We ran rev-vdW-DF2//r2SCAN+rVV10 on the etch step (*F)(*SbH)GaF2 → the surface without it + GaF3(g) (GaF3 leaving; once the site has reacted with 3 HF) on bare (110) facet of GaSb (1.58 nm² cell) (remark: not checked against measurements) and found that its reaction energy including product desorption is 1.45 eV.
When the ligand transfer F* + SiHCl(CH3)2 → H* + SiFCl(CH3)2, which hands H to a top Mg atom (originally bonded to 5 F) on MgF2(110) (1.58 nm² cell) is calculated with RPBE//r2SCAN+rVV10 (remark: not checked against measurements; the ligand ends on another atom), the energy of the separated products relative to the separated reactants is 0.86 eV and the E_des(product) is -0.82 eV.